Relaxed structures from a DFT study of P on Si's site next to vanadium (V, which isn't a vacancy) on Si's site in SiC (P63mc); 4H polytype

They can include metastable forms, forms that only their symmetry keeps from distorting, and reference structures, such as a clean host or a free molecule. Many lattices were held, and may come from another functional. Learned potentials proposed many of the starting structures, and made any amorphous part.

A supercell with the defect (48 C, 1 P, 46 Si and 1 V atoms, charge +1, net moment 1 μB), relaxed in r2SCAN:
96
Lattice="9.2337 5.3311 0 -9.2337 5.3311 0 0 5.3311 10.0772" pbc="T T T"
Si -4.607 2.68 0.009
Si -1.546 2.684 0.012
Si 1.521 2.664 0.005
Si -6.177 5.306 0.006
Si -3.071 5.321 0.006
Si -0.001 5.335 0
Si 3.07 5.33 0.01
Si -1.518 8.007 0.009
Si 1.54 7.992 0.006
Si 0.004 10.651 0.008
C 6.159 5.336 1.829
C -1.537 2.666 1.894
C 1.536 2.665 1.89
C -6.161 5.325 1.894
C -3.074 5.326 1.894
C 0 5.331 1.888
C 3.077 5.331 1.89
C -4.607 7.979 1.926
C -1.534 7.996 1.89
C 1.54 7.993 1.894
C 4.617 7.998 1.891
C 0.001 10.662 1.891
Si 0.002 1.777 2.526
Si -4.617 4.445 2.525
Si -1.535 4.443 2.526
Si 1.536 4.44 2.523
Si 4.607 4.431 2.505
Si -6.163 7.102 2.522
Si -3.065 7.101 2.527
Si 0.006 7.104 2.524
Si 3.079 7.11 2.527
Si 6.157 7.127 2.519
Si -1.523 9.765 2.515
Si 1.541 9.768 2.528
C -1.536 4.44 4.416
C 1.54 4.443 4.415
C -6.158 7.108 4.416
C -3.069 7.105 4.419
C 0 7.106 4.414
C 3.081 7.109 4.42
C 6.157 7.102 4.409
C -4.608 9.776 4.402
C -1.542 9.775 4.404
C 1.539 9.773 4.419
C 4.619 9.772 4.419
C 0.001 12.438 4.416
Si -3.074 5.333 5.028
Si 0 5.332 5.039
Si 3.078 5.331 5.034
Si -7.695 7.998 5.038
Si -4.614 7.995 5.03
Si -1.537 7.996 5.037
Si 1.536 7.996 5.036
Si 4.619 7.996 5.043
Si 7.698 7.996 5.036
Si -3.076 10.661 5.036
Si 0 10.664 5.038
Si 3.078 10.666 5.036
C -0.005 5.333 6.933
C -4.616 7.998 6.928
C -1.539 7.999 6.929
C 1.532 7.995 6.919
C -6.158 10.659 6.923
C -3.076 10.661 6.922
C -0.002 10.664 6.927
C 3.081 10.671 6.926
C 6.157 10.671 6.915
C -1.54 13.331 6.928
C 1.537 13.329 6.925
C 4.622 8 6.953
Si -1.545 6.224 7.541
Si 3.057 8.896 7.54
Si 6.17 8.911 7.541
Si 4.625 11.552 7.539
Si 1.536 6.222 7.552
Si -6.159 8.883 7.554
Si -3.078 8.888 7.556
Si -0.002 8.888 7.554
Si -4.618 11.535 7.551
Si -1.542 11.555 7.553
Si 1.537 11.555 7.553
Si 0.002 14.218 7.556
C 3.005 8.925 9.41
C 6.228 9.018 9.446
C -4.629 11.456 9.436
C -1.579 6.217 9.475
C 1.523 6.219 9.45
C -6.16 8.86 9.452
C -3.072 8.881 9.454
C -0.015 8.884 9.452
C 4.671 11.531 9.47
C -1.55 11.569 9.45
C 1.544 11.556 9.451
C 0.01 14.218 9.453
V 4.609 7.989 10.021
P 6.174 10.69 10.076

A supercell with the defect (48 C, 1 P, 46 Si and 1 V atoms, charge +1, net moment 1 μB), relaxed in HSE06:
96
Lattice="9.2337 5.3311 0 -9.2337 5.3311 0 0 5.3311 10.0772" pbc="T T T"
Si -4.607 2.68 0.008
Si -1.546 2.684 0.012
Si 1.52 2.664 0.004
Si -6.178 5.306 0.005
Si -3.072 5.322 0.006
Si -0.001 5.335 -0.001
Si 3.071 5.329 0.009
Si -1.518 8.008 0.009
Si 1.54 7.991 0.005
Si 0.003 10.651 0.008
C 6.159 5.337 1.826
C -1.537 2.666 1.894
C 1.536 2.665 1.89
C -6.161 5.325 1.894
C -3.074 5.326 1.894
C 0 5.331 1.888
C 3.078 5.331 1.89
C -4.606 7.979 1.926
C -1.534 7.996 1.891
C 1.54 7.993 1.894
C 4.617 7.998 1.891
C 0.001 10.662 1.891
Si 0.002 1.777 2.526
Si -4.617 4.445 2.525
Si -1.535 4.443 2.526
Si 1.536 4.44 2.523
Si 4.607 4.432 2.506
Si -6.163 7.102 2.522
Si -3.065 7.1 2.528
Si 0.006 7.104 2.524
Si 3.079 7.11 2.527
Si 6.157 7.126 2.518
Si -1.524 9.765 2.515
Si 1.54 9.768 2.528
C -1.536 4.44 4.416
C 1.54 4.442 4.415
C -6.157 7.108 4.415
C -3.069 7.105 4.419
C 0.001 7.106 4.415
C 3.081 7.109 4.42
C 6.157 7.101 4.408
C -4.608 9.777 4.402
C -1.543 9.775 4.404
C 1.539 9.773 4.419
C 4.619 9.772 4.419
C 0.001 12.438 4.416
Si -3.074 5.332 5.028
Si 0 5.332 5.039
Si 3.078 5.331 5.033
Si -7.694 7.997 5.038
Si -4.613 7.995 5.03
Si -1.537 7.996 5.037
Si 1.537 7.996 5.035
Si 4.62 7.996 5.042
Si 7.698 7.996 5.035
Si -3.076 10.661 5.036
Si 0 10.664 5.037
Si 3.078 10.666 5.036
C -0.005 5.333 6.934
C -4.616 7.998 6.929
C -1.539 7.999 6.93
C 1.532 7.995 6.919
C -6.159 10.659 6.923
C -3.076 10.661 6.923
C -0.003 10.664 6.928
C 3.081 10.671 6.926
C 6.157 10.671 6.915
C -1.54 13.331 6.928
C 1.537 13.329 6.925
C 4.622 8 6.951
Si -1.545 6.224 7.542
Si 3.058 8.895 7.539
Si 6.169 8.911 7.54
Si -4.619 11.536 7.55
Si 4.625 11.552 7.54
Si 1.536 6.222 7.552
Si -6.159 8.883 7.554
Si -3.078 8.888 7.556
Si -0.002 8.888 7.554
Si -1.542 11.555 7.553
Si 1.537 11.555 7.553
Si 0.002 14.218 7.556
C 3.009 8.921 9.411
C 6.226 9.018 9.449
C -4.631 11.463 9.437
C -1.581 6.216 9.475
C 1.522 6.219 9.45
C -6.16 8.86 9.452
C -3.073 8.882 9.454
C -0.015 8.884 9.452
C 4.672 11.53 9.471
C -1.55 11.569 9.451
C 1.544 11.555 9.451
C 0.01 14.218 9.453
V 4.61 7.99 10.027
P 6.174 10.691 10.075

A supercell with the defect (48 C, 1 P, 46 Si and 1 V atoms, charge +1, net moment 1 μB), relaxed in PBEsol:
96
Lattice="9.2337 5.3311 0 -9.2337 5.3311 0 0 5.3311 10.0772" pbc="T T T"
Si -4.608 2.68 0.008
Si -1.546 2.684 0.012
Si 1.521 2.662 0.005
Si -6.18 5.308 0.006
Si -3.072 5.326 0.005
Si 0 5.334 -0.001
Si 3.075 5.327 0.01
P 6.171 5.362 0
Si -1.522 8.005 0.009
Si 1.54 7.991 0.006
Si 0.001 10.651 0.008
C 6.159 5.338 1.827
C -1.536 2.666 1.895
C 1.536 2.666 1.89
C -6.161 5.326 1.894
C -3.074 5.325 1.893
C 0 5.331 1.888
C 3.077 5.332 1.891
C -4.602 7.981 1.911
C -1.532 7.996 1.891
C 1.541 7.994 1.894
C 4.616 7.998 1.891
C 0.001 10.662 1.891
Si 0.001 1.777 2.527
Si -4.617 4.445 2.525
Si -1.534 4.443 2.526
Si 1.536 4.441 2.523
Si 4.609 4.434 2.503
Si -6.163 7.104 2.517
Si -3.062 7.099 2.526
Si 0.006 7.104 2.525
Si 3.079 7.111 2.527
Si 6.157 7.127 2.519
Si -1.525 9.766 2.515
Si 1.54 9.769 2.528
C -1.535 4.44 4.417
C 1.54 4.443 4.415
C -6.155 7.109 4.412
C -3.069 7.105 4.418
C 0.001 7.106 4.415
C 3.082 7.109 4.419
C 6.158 7.102 4.408
C -4.607 9.776 4.4
C -1.542 9.775 4.404
C 1.539 9.773 4.419
C 4.619 9.772 4.418
C 0.001 12.438 4.417
Si -3.074 5.332 5.03
Si 0 5.332 5.04
Si 3.079 5.331 5.033
Si -7.694 7.998 5.037
Si -4.613 7.995 5.03
Si -1.537 7.996 5.037
Si 1.537 7.996 5.036
Si 4.62 7.996 5.041
Si 7.697 7.996 5.037
Si -3.075 10.662 5.036
Si 0 10.664 5.038
Si 3.079 10.667 5.035
C -0.005 5.332 6.934
C -4.616 7.998 6.928
C -1.54 7.999 6.93
C 1.532 7.994 6.92
C 4.621 7.999 6.949
C -6.158 10.659 6.923
C -3.076 10.662 6.923
C -0.003 10.663 6.927
C 3.082 10.671 6.926
C 6.157 10.669 6.918
C -1.542 13.33 6.93
C 1.537 13.328 6.925
Si -1.546 6.223 7.544
Si 3.059 8.894 7.538
Si 6.165 8.906 7.546
Si 4.624 11.552 7.541
Si 1.536 6.221 7.552
Si -6.16 8.883 7.554
Si -3.078 8.888 7.556
Si -0.002 8.888 7.554
Si -4.618 11.538 7.55
Si -1.542 11.554 7.553
Si 1.538 11.554 7.552
Si 0.002 14.217 7.556
C 1.52 6.219 9.45
C 3.014 8.914 9.412
C -4.633 11.469 9.436
C -1.549 11.568 9.45
C 1.547 11.552 9.45
C -1.581 6.216 9.476
C -6.161 8.861 9.451
C -3.074 8.883 9.454
C -0.014 8.884 9.451
C 6.219 9.014 9.456
C 4.671 11.531 9.471
C 0.009 14.216 9.453
V 4.612 7.99 10.026

A supercell with the defect (48 C, 1 P, 46 Si and 1 V atoms, charge +1, net moment 1 μB), relaxed in RPBE:
96
Lattice="9.2337 5.3311 0 -9.2337 5.3311 0 0 5.3311 10.0772" pbc="T T T"
Si -4.609 2.68 0.008
Si -1.545 2.685 0.012
Si 1.52 2.663 0.005
Si -6.18 5.306 0.006
Si -3.071 5.323 0.005
Si 3.072 5.328 0.01
P 6.173 5.362 0
Si -1.519 8.006 0.009
Si 1.539 7.991 0.006
Si 0.003 10.651 0.008
C 6.159 5.338 1.831
C -1.536 2.666 1.895
C 1.536 2.666 1.89
C -6.161 5.326 1.894
C -3.074 5.326 1.894
C 0 5.331 1.888
C 3.077 5.331 1.891
C -4.603 7.981 1.924
C -1.533 7.996 1.891
C 1.54 7.994 1.894
C 4.616 7.998 1.891
C 0.001 10.662 1.891
Si 0.002 1.777 2.526
Si -4.617 4.445 2.525
Si -1.535 4.443 2.526
Si 1.536 4.441 2.523
Si 4.608 4.434 2.506
Si -6.163 7.104 2.52
Si -3.062 7.099 2.528
Si 0.006 7.104 2.525
Si 3.079 7.11 2.527
Si 6.157 7.127 2.52
Si -1.524 9.765 2.515
Si 1.54 9.769 2.528
C -1.535 4.44 4.416
C 1.54 4.443 4.415
C -6.156 7.109 4.414
C -3.068 7.105 4.42
C 0.001 7.106 4.414
C 3.082 7.109 4.419
C 6.157 7.102 4.409
C -4.608 9.777 4.402
C -1.542 9.775 4.404
C 1.539 9.773 4.419
C 4.619 9.772 4.418
C 0.001 12.438 4.416
Si -3.074 5.332 5.03
Si 0 5.332 5.04
Si 3.079 5.331 5.033
Si -7.694 7.998 5.038
Si -4.613 7.995 5.03
Si -1.536 7.996 5.037
Si 1.537 7.996 5.035
Si 4.62 7.996 5.042
Si 7.697 7.996 5.036
Si -3.075 10.662 5.036
Si 0 10.664 5.038
Si 3.079 10.667 5.035
C -0.005 5.333 6.934
C -4.616 7.998 6.928
C -1.539 7.999 6.93
C 1.532 7.994 6.919
C -6.159 10.659 6.923
C -3.075 10.661 6.922
C -0.002 10.663 6.928
C 3.081 10.672 6.925
C 6.157 10.67 6.917
C -1.541 13.33 6.929
C 1.537 13.329 6.925
C 4.621 7.999 6.951
Si -1.545 6.224 7.543
Si 3.058 8.895 7.538
Si 6.168 8.907 7.544
Si -4.618 11.535 7.55
Si 4.624 11.552 7.54
Si 1.537 6.222 7.552
Si -6.16 8.883 7.554
Si -3.078 8.888 7.556
Si -0.002 8.888 7.554
Si -1.542 11.555 7.553
Si 1.537 11.555 7.552
Si 0.002 14.217 7.556
C 1.521 6.22 9.449
C 3.006 8.92 9.409
C -4.632 11.458 9.434
C -1.55 11.568 9.45
C 1.545 11.554 9.45
C -1.578 6.218 9.474
C -6.162 8.859 9.451
C -3.073 8.882 9.453
C -0.015 8.884 9.451
C 6.227 9.015 9.451
C 4.668 11.532 9.47
C 0.01 14.217 9.453
V 4.611 7.988 10.026
Si -0.001 10.665 10.076
